Calculated properties

Ti2N (space group P42/mnm), Zr migration by the vacancy mechanism, on Ti's site, paired with a vacancy of Ti by PBEsol on r2SCAN geometries (remark: the same calculation in r2SCAN missed its lab check) -> Q at fixed vacancy concentration 2.21 eV
RuTi (space group Pm-3m), Fe migration by the vacancy mechanism, on Ti's site, paired with a vacancy of Ti by PBEsol on r2SCAN geometries (remark: the same calculation in r2SCAN missed its lab check; an upper bound) -> Q at fixed vacancy concentration 2.83 eV
RuSi (space group Pm-3m), Cr migration by the vacancy mechanism, on Si's site, paired with a vacancy of Si by PBEsol on r2SCAN geometries (remark: the same calculation in r2SCAN missed its lab check) -> Q at fixed vacancy concentration 3.92 eV
orthorhombic Si2 Ti1 (space group Cmcm, orthorhombic), vacancy-mediated Ca diffusion, on Si's site, paired with a vacancy of Si, axes a < c < b by optB86b-vdW on r2SCAN geometries (remark: the same calculation in r2SCAN missed its lab check) -> Q at fixed vacancy concentration 0.34 eV
OsAl (space group Pm-3m), Sc migration by the vacancy mechanism, on Al's site, paired with a vacancy of Al by r²SCAN (remark: this method missed its lab check; an upper bound) -> Q at fixed vacancy concentration 3.99 eV
trigonal C1 W2 (space group P-31m, trigonal), vacancy-mediated Zr diffusion, on W's site, paired with a vacancy of W by RPBE on r2SCAN geometries (remark: the same calculation in r2SCAN missed its lab check) -> Q at fixed vacancy concentration 2.99 eV
TaN (space group P-6m2), Bi migration by the vacancy mechanism, on Ta's site, paired with a vacancy of Ta by RPBE on r2SCAN geometries (remark: the same calculation in r2SCAN missed its lab check; a structure wasn't relaxed in its final electronic state) -> Q at fixed vacancy concentration 2.85 eV
ZrSi2 (space group Cmcm), Co migration by the vacancy mechanism, on Zr's site, paired with a vacancy of Zr, axes c < a < b by PBEsol on r2SCAN geometries (remark: the same calculation in r2SCAN missed its lab check) -> Q at fixed vacancy concentration 3.07 eV
Ti2AlN (space group P63/mmc), Zn migration by the vacancy mechanism, on Al's site, paired with a vacancy of Al by r²SCAN (remark: this method missed its lab check) -> Q at fixed vacancy concentration 0.77 eV
MoC (space group P-6m2), Rh migration by the vacancy mechanism, on C's site, paired with a vacancy of C by RPBE on r2SCAN geometries (remark: the same calculation in r2SCAN missed its lab check; an upper bound) -> Q at fixed vacancy concentration 1.69 eV
trigonal N1 Ta2 (space group P-31m, trigonal), vacancy-mediated Sb diffusion, on Ta's site, paired with a vacancy of Ta by r²SCAN (remark: this method missed its lab check) -> Q at fixed vacancy concentration 2.86 eV
hexagonal C2 Si1 Ti3 (space group P63/mmc, hexagonal), vacancy-mediated Ta diffusion, starting from Ta on Si's site and a vacancy of Si, whose lowest pair has Ta moved to Ti's site by optB86b-vdW on r2SCAN geometries (remark: the same calculation in r2SCAN missed its lab check) -> Q at fixed vacancy concentration 1.03 eV
cubic C1 Ti1 (space group Fm-3m, cubic), vacancy-mediated Os diffusion, on Ti's site, paired with a vacancy of Ti by RPBE on r2SCAN geometries (remark: the same calculation in r2SCAN missed its lab check; a lower path may be missing) -> Q at fixed vacancy concentration 5.24 eV
HfC (space group Fm-3m), Ga migration by the vacancy mechanism, on Hf's site, paired with a vacancy of Hf by PBEsol on r2SCAN geometries (remark: the same calculation in r2SCAN missed its lab check; a lower resting form isn't counted; a lower path may be missing) -> Q at fixed vacancy concentration 2.57 eV
hexagonal N1 Nb1 (space group P-6m2, hexagonal), vacancy-mediated Os diffusion, on Nb's site, paired with a vacancy of Nb by r²SCAN (remark: this method missed its lab check) -> Q at fixed vacancy concentration 2.13 eV
Ni2Al3 (space group P-3m1), Nb migration by the vacancy mechanism, on Al's site, paired with a vacancy of Al by RPBE on r2SCAN geometries (remark: the same calculation in r2SCAN missed its lab check; a structure wasn't relaxed in its final electronic state; an upper bound) -> Q at fixed vacancy concentration 0.50 eV
tetragonal Al2 Cu1 (space group I4/mcm, tetragonal), vacancy-mediated Co diffusion, starting from Co on Al's site and a vacancy of Al, whose lowest pair has Co moved to Cu's site by r²SCAN (remark: this method missed its lab check) -> Q at fixed vacancy concentration 0.73 eV
cubic Hf1 N1 (space group Fm-3m, cubic), vacancy-mediated Ga diffusion, on N's site, paired with a vacancy of N by RPBE on r2SCAN geometries (remark: the same calculation in r2SCAN missed its lab check) -> Q at fixed vacancy concentration 3.05 eV
hexagonal B2 Nb1 (space group P6/mmm, hexagonal), vacancy-mediated Li diffusion, on Nb's site, paired with a vacancy of Nb by r²SCAN (remark: this method missed its lab check; the ideal crystal is unstable in this method) -> Q at fixed vacancy concentration 5.87 eV
RuAl (space group Pm-3m), Sc migration by the vacancy mechanism, on Al's site, paired with a vacancy of Al by r²SCAN (remark: this method missed its lab check; a structure wasn't relaxed in its final electronic state; an upper bound; the vacancy wasn't relaxed in its final electronic state) -> Q at fixed vacancy concentration 3.33 eV
MoP (space group P-6m2), In migration by the vacancy mechanism, on P's site, paired with a vacancy of P by PBEsol on r2SCAN geometries (remark: the same calculation in r2SCAN missed its lab check) -> Q at fixed vacancy concentration 1.88 eV
tetragonal Ir1 O2 (space group P42/mnm, tetragonal), vacancy-mediated vanadium diffusion, on Ir's site, paired with a vacancy of Ir by optB86b-vdW on r2SCAN geometries (remark: the same calculation in r2SCAN missed its lab check) -> Q at fixed vacancy concentration 3.85 eV
cubic Al2 Pt1 (space group Fm-3m, cubic), vacancy-mediated Y diffusion, on Al's site, paired with a vacancy of Al by optB86b-vdW on r2SCAN geometries (remark: the same calculation in r2SCAN missed its lab check; may not be converged with the cell's size) -> Q at fixed vacancy concentration 0.37 eV
ZrC (space group Fm-3m), Pt migration by the vacancy mechanism, on Zr's site, paired with a vacancy of Zr by optB86b-vdW on r2SCAN geometries (remark: the same calculation in r2SCAN missed its lab check; a lower path may be missing) -> Q at fixed vacancy concentration 2.99 eV